DFT results

Q: What does r2SCAN+rVV10 give for K3Ca2UTe6 in C2/m?
A: The total magnetic moment per atom is 0.00 μ_B/atom.

Task: estimate the r2SCAN result for Sc5As3 in Pnma.
Answer: total magnetic moment per atom 0.00 μ_B/atom

Task: estimate the r2SCAN+U result for Sr3Fe2O5Cl2 in I4/mmm.
Answer: total magnetic moment per atom 0.00 μ_B/atom

Q: What does r2SCAN+rVV10 give for U2H2IBr3 in P3m1?
A: The total magnetic moment per atom is 0.00 μ_B/atom.

Task: estimate the r2SCAN result for Ag3Mn3TiS8 in R-3m.
Answer: total magnetic moment per atom 0.80 μ_B/atom

Q: What does r2SCAN+U give for Sr2LaV3O9 in C2/m?
A: The total magnetic moment per atom is 0.00 μ_B/atom.

Q: What does r2SCAN give for CoPa2ZrS5 in Cmc21?
A: The total magnetic moment per atom is 0.00 μ_B/atom.

Q: What does r2SCAN give for Na2PuSbS4 in P2/m?
A: The total magnetic moment per atom is 0.00 μ_B/atom.

Q: What does r2SCAN+U give for CuMnPtO6 in C2/c?
A: The total magnetic moment per atom is 0.00 μ_B/atom.

Q: What does r2SCAN give for AgHg2F6 in P42/mnm?
A: The total magnetic moment per atom is 0.00 μ_B/atom.

Task: estimate the r2SCAN result for Gd2Ir2Cu in Immm.
Answer: total magnetic moment per atom 2.88 μ_B/atom

Q: What does r2SCAN give for Ba2Pt3RuO12 in R-3m?
A: The total magnetic moment per atom is 0.10 μ_B/atom.

Task: estimate the r2SCAN result for V2Pd6Au in C2/m.
Answer: total magnetic moment per atom 0.00 μ_B/atom

Task: estimate the r2SCAN result for Co3Ni12Al in P4/mmm.
Answer: total magnetic moment per atom 0.85 μ_B/atom

Q: What does r2SCAN give for BaRuO4 in P21/c?
A: The total magnetic moment per atom is 0.00 μ_B/atom.

Q: What does r2SCAN give for IrPt2Cu in R-3m?
A: The total magnetic moment per atom is 0.00 μ_B/atom.

Task: estimate the r2SCAN result for MgMn6GaGe5 in Cm.
Answer: total magnetic moment per atom 0.00 μ_B/atom

Task: estimate the r2SCAN result for YbYV2O8 in I-4m2.
Answer: total magnetic moment per atom 0.00 μ_B/atom

Q: What does r2SCAN+rVV10 give for Sr3Sb in Pnma?
A: The total magnetic moment per atom is 0.25 μ_B/atom.

Task: estimate the r2SCAN result for Co5Zn2GeB2 in P4/mbm.
Answer: total magnetic moment per atom 0.00 μ_B/atom

Q: What does r2SCAN+U give for Cr3Nb(PO4)6 in R3?
A: The total magnetic moment per atom is 0.15 μ_B/atom.

Task: estimate the r2SCAN result for Ti4MoCu3 in P4/mmm.
Answer: total magnetic moment per atom 0.00 μ_B/atom

Task: estimate the r2SCAN+rVV10 result for Ag2PbIrCl8 in P2/m.
Answer: total magnetic moment per atom 0.07 μ_B/atom

Task: estimate the r2SCAN result for CaCoP in P213.
Answer: total magnetic moment per atom 0.00 μ_B/atom

Q: What does r2SCAN+U give for BiFeSc2O6 in R3?
A: The total magnetic moment per atom is 0.00 μ_B/atom.

Q: What does r2SCAN give for CoRhAl2 in P4/mmm?
A: The total magnetic moment per atom is 0.00 μ_B/atom.

Q: What does r2SCAN give for La5CoAg2 in Pbam?
A: The total magnetic moment per atom is 0.03 μ_B/atom.

Q: What does r2SCAN+rVV10 give for YScTe in P4/nmm?
A: The total magnetic moment per atom is 0.00 μ_B/atom.

Task: estimate the r2SCAN+U+rVV10 result for Ca2CuO2Br2 in I4/mmm.
Answer: total magnetic moment per atom 0.00 μ_B/atom

Q: What does r2SCAN+rVV10 give for SrCeAgSe2S in Cmcm?
A: The total magnetic moment per atom is 0.00 μ_B/atom.

Q: What does r2SCAN give for Pb2Gd2O7 in Fd-3m?
A: The total magnetic moment per atom is 0.00 μ_B/atom.

Q: What does r2SCAN give for Yb5Ru2O12 in C2/m?
A: The total magnetic moment per atom is 0.00 μ_B/atom.